DFT results

α-tellurium(IV) oxide (P4$_{1}$2$_{1}$2) by SOGGA → theoretical widest gap near the Fermi level 2.937 eV, theoretical gap between filled and empty levels 2.937 eV; vs measured: optical gap = 3.75 eV (α)
monoclinic InAl$_{4}$P$_{3}$Sb$_{2}$ (Cm), point defect Sn$_\text{Sb}$ (site 2 of 2), substitution level 1/6 by hybrid DFT (HSE06) → theoretical widest gap near the Fermi level 0.794 eV, theoretical gap between filled and empty levels 0.000 eV
tetragonal Si$_{5}$C$_{3}$ (I$\bar{4}$2m) by TASK → theoretical widest gap near the Fermi level 0.556 eV, theoretical gap between filled and empty levels 0.556 eV
monoclinic Y$_{2}$ScAlO$_{6}$ (C2/m), point defect Cl$_\text{O}$ (3-fold site), substitution level 1/36 by evGW@r2SCAN → theoretical widest gap near the Fermi level 4.412 eV, theoretical gap between filled and empty levels 2.212 eV